Simulation summary

With PBEsol, we obtain for trigonal CdLaAu$_{2}$Zn$_{2}$ (space group No. 164) a V/N of 20.1 Å³ per atom.
With LDA, we obtain for hexagonal krypton (space group No. 194) (at 4 GPa) a hole effective mass (harmonic mean over directions) of 1.047 mₑ.
Calculations on orthorhombic Nb$_{3}$B$_{4}$ (space group No. 71) with optB86b-vdW yield a D(E) averaged from about 0.2 eV below to about 0.2 eV above E$_{F}$ of 0.300 states/eV per atom.
Calculations on orthorhombic Y$_{2}$AlSi (space group No. 38) with PBEsol yield a D(E) averaged from about 0.2 eV below to about 0.2 eV above E$_{F}$ of 0.690 states/eV per atom, an average v$_{F}$ of 3.069 10⁵ m/s, a modulus of rigidity (Hill average) of 54.51 GPa, a Young's modulus E in the Hill approximation of 133.5 GPa, a Poisson's ratio (Voigt–Reuss–Hill average) of 0.224 and a polycrystalline longitudinal elastic wave velocity v$_{l}$ of 6.008 km/s.
Calculations on monoclinic Ag$_{2}$B$_{2}$S$_{2}$TeSe (space group No. 5) with AM05 yield a calculated min. direct gap of 1.410 eV.
With r2SCAN, we obtain for trigonal Fe$_{2}$Pd$_{7}$ (space group No. 162) a total magnetic moment per atom of 1.00 μ_B/atom.
Calculations on chalcopyrite CuGaS2 (space group I-42d) (-3.6% biaxial strain in the (110) plane, other dimensions held) with LDA yield a strain energy of 34.13 meV/atom and an average in-plane stress (σ$_{xx}$ + σ$_{yy}$)/2 (tensile > 0) of -9.063 GPa.
Calculations on Cs2MnF5 (space group P4/mmm) (+1% biaxial strain in the (001) plane) with LDA (remark: not the ground state) yield a maximum local spin moment of 3.546 Bohr magnetons, a magnetocrystalline anisotropy energy (positive for an easy axis) of 0.172 meV/atom, a magnetocrystalline anisotropy energy density (positive for an easy axis) of 1.387 MJ/m³, an orbital magnetic moment μ$_{L}$ of the most magnetic species of -0.024 Bohr magnetons, a strain energy of 0.354 meV/atom and an average in-plane stress (σ$_{xx}$ + σ$_{yy}$)/2 (tensile > 0) of 0.399 GPa.
Calculations on LiNGeO (space group R-3) with HSE06 yield a calculated min. direct gap of 2.998 eV.
With PBEsol+DMFT, we obtain for hexagonal Sc$_{2}$TiO (space group No. 194) (on the lattice of Sc2ZrO) a largest screened d-shell local moment in the paramagnetic phase of 0.299 Bohr magnetons, an instantaneous d-shell moment (maximum over sites) of 1.713 Bohr magnetons and a QP mass enhancement of 1.123.
With MACE-MPA-0 (machine-learned potential), we obtain for monoclinic LaLi$_{2}$BiS$_{4}$ (space group No. 10) a lowest zone-center optical phonon frequency (negative if imaginary) of -106.1 cm⁻¹.
With HSE06, we obtain for In2Al4As3P3 (space group P3m1) (-1.5% biaxial strain in the (0001) plane) a m$_{e}$* of 0.32 mₑ.